YAgO$_2$ in Pnma was studied in r²SCAN shifted to the HSE06 gap, where its direct-transition absorption onset at α = 1 × 10⁴ cm⁻¹ equals 3.56 eV, its theoretical E$_{onset}$ − E$_g$ equals 0.62 eV, its direct-transition absorption onset at α = 10 × 10⁴ cm⁻¹ equals 4.08 eV, its direct contribution to the absorption coefficient at 589 nm equals 0.00 per μm and its ideal solar cell efficiency for a 0.5 μm thick absorber with direct absorption only equals 1.0 %.
C$_{26}$H$_{32}$N$_2$O$_{13}$ in C2 was studied in r²SCAN+rVV10 shifted to the HSE06 gap, where its direct-transition absorption onset at α = 1 × 10⁴ cm⁻¹ equals 4.57 eV, its theoretical E$_{onset}$ − E$_g$ equals 0.00 eV, its direct-transition absorption onset at α = 10 × 10⁴ cm⁻¹ equals 4.64 eV, its direct contribution to the absorption coefficient at 589 nm equals 0.00 per μm and its ideal solar cell efficiency for a 0.5 μm thick absorber with direct absorption only equals 0.0 %.
Within r²SCAN+rVV10 shifted to the HSE06 gap, C12H8CdN10S2 in Aea2 is found to have a direct-transition absorption onset at α = 1 × 10⁴ cm⁻¹ of 3.58 eV, a theoretical E$_{onset}$ − E$_g$ of 0.33 eV, a direct-transition absorption onset at α = 10 × 10⁴ cm⁻¹ of 4.78 eV, a direct contribution to the absorption coefficient at 589 nm of 0.00 per μm and an ideal solar cell efficiency for a 0.5 μm thick absorber with direct absorption only of 1.1 %.
BaSrBiSbO$_6$ in P$\bar{1}$ was studied in r²SCAN shifted to the HSE06 gap + spin-orbit coupling, where its direct-transition absorption onset at α = 1 × 10⁴ cm⁻¹ equals 3.50 eV, its theoretical E$_{onset}$ − E$_g$ equals 0.91 eV, its direct-transition absorption onset at α = 10 × 10⁴ cm⁻¹ equals 3.67 eV, its direct contribution to the absorption coefficient at 589 nm equals 0.00 per μm and its ideal solar cell efficiency for a 0.5 μm thick absorber with direct absorption only equals 1.0 %.
BeFe$_2$Br$_8$ in P1 was studied in r²SCAN+U+rVV10 shifted to the HSE06 gap, where its direct-transition absorption onset at α = 1 × 10⁴ cm⁻¹ equals 2.85 eV, its theoretical E$_{onset}$ − E$_g$ equals 0.09 eV, its direct-transition absorption onset at α = 10 × 10⁴ cm⁻¹ equals 3.01 eV, its direct contribution to the absorption coefficient at 589 nm equals 0.00 per μm and its ideal solar cell efficiency for a 0.5 μm thick absorber with direct absorption only equals 6.3 %.
Within r²SCAN+U shifted to the HSE06 gap, ZnNi$_3$B$_4$O$_{10}$ in P1 is found to have a direct-transition absorption onset at α = 1 × 10⁴ cm⁻¹ of 5.39 eV, a theoretical E$_{onset}$ − E$_g$ of 0.07 eV, a direct-transition absorption onset at α = 10 × 10⁴ cm⁻¹ of 5.86 eV, a direct contribution to the absorption coefficient at 589 nm of 0.00 per μm and an ideal solar cell efficiency for a 0.5 μm thick absorber with direct absorption only of 0.0 %.
RbLaCr$_2$O$_8$ in P4/nnc was studied in r²SCAN shifted to the HSE06 gap, where its direct-transition absorption onset at α = 1 × 10⁴ cm⁻¹ equals 3.95 eV, its theoretical E$_{onset}$ − E$_g$ equals 0.12 eV, its direct-transition absorption onset at α = 10 × 10⁴ cm⁻¹ equals 4.14 eV, its direct contribution to the absorption coefficient at 589 nm equals 0.00 per μm and its ideal solar cell efficiency for a 0.5 μm thick absorber with direct absorption only equals 0.1 %.
UO$_2$Cl$_2$·H$_2$O in P2$_1$/m was studied in r²SCAN+rVV10 shifted to the HSE06 gap, where its direct-transition absorption onset at α = 1 × 10⁴ cm⁻¹ equals 4.45 eV, its theoretical E$_{onset}$ − E$_g$ equals 0.22 eV, its direct-transition absorption onset at α = 10 × 10⁴ cm⁻¹ equals 4.61 eV, its direct contribution to the absorption coefficient at 589 nm equals 0.00 per μm and its ideal solar cell efficiency for a 0.5 μm thick absorber with direct absorption only equals 0.0 %.
Within r²SCAN+rVV10 shifted to the HSE06 gap, CH3KO4S in P21/c is found to have a direct-transition absorption onset at α = 1 × 10⁴ cm⁻¹ of 8.31 eV, a theoretical E$_{onset}$ − E$_g$ of 0.61 eV, a direct-transition absorption onset at α = 10 × 10⁴ cm⁻¹ of 9.36 eV, a direct contribution to the absorption coefficient at 589 nm of 0.00 per μm and an ideal solar cell efficiency for a 0.5 μm thick absorber with direct absorption only of 0.0 %.
Within r²SCAN+rVV10 shifted to the HSE06 gap, C$_9$H$_{12}$N$_2$O$_4$ in Cc is found to have a direct-transition absorption onset at α = 1 × 10⁴ cm⁻¹ of 6.15 eV, a theoretical E$_{onset}$ − E$_g$ of 0.05 eV, a direct-transition absorption onset at α = 10 × 10⁴ cm⁻¹ of 6.43 eV, a direct contribution to the absorption coefficient at 589 nm of 0.00 per μm and an ideal solar cell efficiency for a 0.5 μm thick absorber with direct absorption only of 0.0 %.
C$_{10}$H$_8$Br$_2$Cl$_2$CuN$_2$ in P2$_1$/c was studied in r²SCAN+rVV10 shifted to the HSE06 gap, where its direct-transition absorption onset at α = 1 × 10⁴ cm⁻¹ equals 3.86 eV, its theoretical E$_{onset}$ − E$_g$ equals 0.59 eV, its direct-transition absorption onset at α = 10 × 10⁴ cm⁻¹ equals 4.94 eV, its direct contribution to the absorption coefficient at 589 nm equals 0.00 per μm and its ideal solar cell efficiency for a 0.5 μm thick absorber with direct absorption only equals 0.2 %.
ThIBr$_3$ in C2/m was studied in r²SCAN+rVV10 shifted to the HSE06 gap, where its direct-transition absorption onset at α = 1 × 10⁴ cm⁻¹ equals 4.15 eV, its theoretical E$_{onset}$ − E$_g$ equals 0.26 eV, its direct-transition absorption onset at α = 10 × 10⁴ cm⁻¹ equals 4.45 eV, its direct contribution to the absorption coefficient at 589 nm equals 0.00 per μm and its ideal solar cell efficiency for a 0.5 μm thick absorber with direct absorption only equals 0.0 %.
KLiS in P4/nmm was studied in r²SCAN shifted to the HSE06 gap, where its direct-transition absorption onset at α = 1 × 10⁴ cm⁻¹ equals 4.23 eV, its theoretical E$_{onset}$ − E$_g$ equals 0.06 eV, its direct-transition absorption onset at α = 10 × 10⁴ cm⁻¹ equals 4.87 eV, its direct contribution to the absorption coefficient at 589 nm equals 0.00 per μm and its ideal solar cell efficiency for a 0.5 μm thick absorber with direct absorption only equals 0.0 %.
CaZrO$_3$ in P4mm was studied in r²SCAN shifted to the HSE06 gap, where its direct-transition absorption onset at α = 1 × 10⁴ cm⁻¹ equals 5.70 eV, its theoretical E$_{onset}$ − E$_g$ equals 0.64 eV, its direct-transition absorption onset at α = 10 × 10⁴ cm⁻¹ equals 6.35 eV, its direct contribution to the absorption coefficient at 589 nm equals 0.00 per μm and its ideal solar cell efficiency for a 0.5 μm thick absorber with direct absorption only equals 0.0 %.
Rb(H$_2$S)(SH) in P$\bar{1}$ was studied in r²SCAN+rVV10 shifted to the HSE06 gap, where its direct-transition absorption onset at α = 1 × 10⁴ cm⁻¹ equals 4.97 eV, its theoretical E$_{onset}$ − E$_g$ equals 0.24 eV, its direct-transition absorption onset at α = 10 × 10⁴ cm⁻¹ equals 5.14 eV, its direct contribution to the absorption coefficient at 589 nm equals 0.00 per μm and its ideal solar cell efficiency for a 0.5 μm thick absorber with direct absorption only equals 0.0 %.
Within r²SCAN+rVV10 shifted to the HSE06 gap, ordered Ba$_{0.5}$Ca$_{0.5}$Se in R3m is found to have a direct-transition absorption onset at α = 1 × 10⁴ cm⁻¹ of 3.32 eV, a theoretical E$_{onset}$ − E$_g$ of 0.49 eV, a direct-transition absorption onset at α = 10 × 10⁴ cm⁻¹ of 3.68 eV, a direct contribution to the absorption coefficient at 589 nm of 0.00 per μm and an ideal solar cell efficiency for a 0.5 μm thick absorber with direct absorption only of 1.7 %.
Within r²SCAN+rVV10 shifted to the HSE06 gap, FrSn2Cl5 in I4/mcm is found to have a direct-transition absorption onset at α = 1 × 10⁴ cm⁻¹ of 3.93 eV, a theoretical E$_{onset}$ − E$_g$ of 0.08 eV, a direct-transition absorption onset at α = 10 × 10⁴ cm⁻¹ of 4.03 eV, a direct contribution to the absorption coefficient at 589 nm of 0.00 per μm and an ideal solar cell efficiency for a 0.5 μm thick absorber with direct absorption only of 0.1 %.
Within r²SCAN shifted to the HSE06 gap, BaSeO$_4$ in I4$_1$/a is found to have a direct-transition absorption onset at α = 1 × 10⁴ cm⁻¹ of 6.50 eV, a theoretical E$_{onset}$ − E$_g$ of 0.51 eV, a direct-transition absorption onset at α = 10 × 10⁴ cm⁻¹ of 6.98 eV, a direct contribution to the absorption coefficient at 589 nm of 0.00 per μm and an ideal solar cell efficiency for a 0.5 μm thick absorber with direct absorption only of 0.0 %.
KTaV$_2$O$_8$ in Pnma was studied in r²SCAN shifted to the HSE06 gap, where its direct-transition absorption onset at α = 1 × 10⁴ cm⁻¹ equals 4.36 eV, its theoretical E$_{onset}$ − E$_g$ equals 0.10 eV, its direct-transition absorption onset at α = 10 × 10⁴ cm⁻¹ equals 4.58 eV, its direct contribution to the absorption coefficient at 589 nm equals 0.00 per μm and its ideal solar cell efficiency for a 0.5 μm thick absorber with direct absorption only equals 0.0 %.
Ba3PbBr4F4 in P4mm was studied in r²SCAN+rVV10 shifted to the HSE06 gap, where its direct-transition absorption onset at α = 1 × 10⁴ cm⁻¹ equals 4.97 eV, its theoretical E$_{onset}$ − E$_g$ equals 0.08 eV, its direct-transition absorption onset at α = 10 × 10⁴ cm⁻¹ equals 5.40 eV, its direct contribution to the absorption coefficient at 589 nm equals 0.00 per μm and its ideal solar cell efficiency for a 0.5 μm thick absorber with direct absorption only equals 0.0 %.
CsNaYCl5 in C2/c was studied in r²SCAN+rVV10 shifted to the HSE06 gap, where its direct-transition absorption onset at α = 1 × 10⁴ cm⁻¹ equals 6.42 eV, its theoretical E$_{onset}$ − E$_g$ equals 0.20 eV, its direct-transition absorption onset at α = 10 × 10⁴ cm⁻¹ equals 6.67 eV, its direct contribution to the absorption coefficient at 589 nm equals 0.00 per μm and its ideal solar cell efficiency for a 0.5 μm thick absorber with direct absorption only equals 0.0 %.
AgHIBr in R3m was studied in r²SCAN+rVV10 shifted to the HSE06 gap, where its direct-transition absorption onset at α = 1 × 10⁴ cm⁻¹ equals 3.15 eV, its theoretical E$_{onset}$ − E$_g$ equals 0.13 eV, its direct-transition absorption onset at α = 10 × 10⁴ cm⁻¹ equals 4.63 eV, its direct contribution to the absorption coefficient at 589 nm equals 0.00 per μm and its ideal solar cell efficiency for a 0.5 μm thick absorber with direct absorption only equals 3.0 %.
LiBC$_2$O$_4$F$_2$ in Cmcm was studied in r²SCAN shifted to the HSE06 gap, where its direct-transition absorption onset at α = 1 × 10⁴ cm⁻¹ equals 5.77 eV, its theoretical E$_{onset}$ − E$_g$ equals 0.18 eV, its direct-transition absorption onset at α = 10 × 10⁴ cm⁻¹ equals 6.76 eV, its direct contribution to the absorption coefficient at 589 nm equals 0.00 per μm and its ideal solar cell efficiency for a 0.5 μm thick absorber with direct absorption only equals 0.0 %.
Within r²SCAN+rVV10 shifted to the HSE06 gap, C$_8$H$_{11}$Br$_3$Ti in P$\bar{1}$ is found to have a direct-transition absorption onset at α = 1 × 10⁴ cm⁻¹ of 3.32 eV, a theoretical E$_{onset}$ − E$_g$ of 0.02 eV, a direct-transition absorption onset at α = 10 × 10⁴ cm⁻¹ of 3.49 eV, a direct contribution to the absorption coefficient at 589 nm of 0.00 per μm and an ideal solar cell efficiency for a 0.5 μm thick absorber with direct absorption only of 2.1 %.
Within r²SCAN+rVV10 shifted to the HSE06 gap, C15H16Cl2N2Pd in P-1 is found to have a direct-transition absorption onset at α = 1 × 10⁴ cm⁻¹ of 2.79 eV, a theoretical E$_{onset}$ − E$_g$ of 0.03 eV, a direct-transition absorption onset at α = 10 × 10⁴ cm⁻¹ of 2.83 eV, a direct contribution to the absorption coefficient at 589 nm of 0.00 per μm and an ideal solar cell efficiency for a 0.5 μm thick absorber with direct absorption only of 6.9 %.
Within r²SCAN+rVV10 shifted to the HSE06 gap, K$_3$CdCl$_5$ in I4/mcm is found to have a direct-transition absorption onset at α = 1 × 10⁴ cm⁻¹ of 4.93 eV, a theoretical E$_{onset}$ − E$_g$ of 0.21 eV, a direct-transition absorption onset at α = 10 × 10⁴ cm⁻¹ of 6.42 eV, a direct contribution to the absorption coefficient at 589 nm of 0.00 per μm and an ideal solar cell efficiency for a 0.5 μm thick absorber with direct absorption only of 0.0 %.
Within r²SCAN+rVV10 shifted to the HSE06 gap, C$_{22}$H$_{42}$N$_4$NiO$_6$ in P$\bar{1}$ is found to have a direct-transition absorption onset at α = 1 × 10⁴ cm⁻¹ of 5.86 eV, a theoretical E$_{onset}$ − E$_g$ of 1.15 eV, a direct-transition absorption onset at α = 10 × 10⁴ cm⁻¹ of 7.15 eV, a direct contribution to the absorption coefficient at 589 nm of 0.00 per μm and an ideal solar cell efficiency for a 0.5 μm thick absorber with direct absorption only of 0.0 %.
C$_{24}$H$_{24}$CoN$_6$O$_4$ in P$\bar{1}$ was studied in r²SCAN+rVV10 shifted to the HSE06 gap, where its direct-transition absorption onset at α = 1 × 10⁴ cm⁻¹ equals 3.88 eV, its theoretical E$_{onset}$ − E$_g$ equals 0.12 eV, its direct-transition absorption onset at α = 10 × 10⁴ cm⁻¹ equals 5.79 eV, its direct contribution to the absorption coefficient at 589 nm equals 0.00 per μm and its ideal solar cell efficiency for a 0.5 μm thick absorber with direct absorption only equals 0.1 %.
Within r²SCAN shifted to the HSE06 gap, LiBaInO$_3$ in P2$_1$/m is found to have a direct-transition absorption onset at α = 1 × 10⁴ cm⁻¹ of 4.49 eV, a theoretical E$_{onset}$ − E$_g$ of 0.22 eV, a direct-transition absorption onset at α = 10 × 10⁴ cm⁻¹ of 5.27 eV, a direct contribution to the absorption coefficient at 589 nm of 0.00 per μm and an ideal solar cell efficiency for a 0.5 μm thick absorber with direct absorption only of 0.0 %.
Within r²SCAN shifted to the HSE06 gap, KBa$_2$BiO$_5$ in Immm is found to have a direct-transition absorption onset at α = 1 × 10⁴ cm⁻¹ of 3.31 eV, a theoretical E$_{onset}$ − E$_g$ of 0.36 eV, a direct-transition absorption onset at α = 10 × 10⁴ cm⁻¹ of 3.81 eV, a direct contribution to the absorption coefficient at 589 nm of 0.00 per μm and an ideal solar cell efficiency for a 0.5 μm thick absorber with direct absorption only of 2.3 %.
Na$_2$Te$_2$O$_5$ in C2/c was studied in r²SCAN shifted to the HSE06 gap, where its direct-transition absorption onset at α = 1 × 10⁴ cm⁻¹ equals 4.16 eV, its theoretical E$_{onset}$ − E$_g$ equals 0.07 eV, its direct-transition absorption onset at α = 10 × 10⁴ cm⁻¹ equals 4.58 eV, its direct contribution to the absorption coefficient at 589 nm equals 0.00 per μm and its ideal solar cell efficiency for a 0.5 μm thick absorber with direct absorption only equals 0.0 %.
Within r²SCAN shifted to the HSE06 gap, rhombohedral BiAlO$_3$ is found to have a direct-transition absorption onset at α = 1 × 10⁴ cm⁻¹ of 4.14 eV, a theoretical E$_{onset}$ − E$_g$ of 0.00 eV, a direct-transition absorption onset at α = 10 × 10⁴ cm⁻¹ of 4.56 eV, a direct contribution to the absorption coefficient at 589 nm of 0.00 per μm and an ideal solar cell efficiency for a 0.5 μm thick absorber with direct absorption only of 0.0 %.